Crystal & Symmetry & Theory & Result \\
\hline
ZrCl & R-3m, No. 166 & LDA & magnetic moment 0.00 μ_B/atom \\
SrTi(BO$_3$)$_2$ & P-31c, No. 163 & r²SCAN & volume per atom 11.3 Å3/atom \\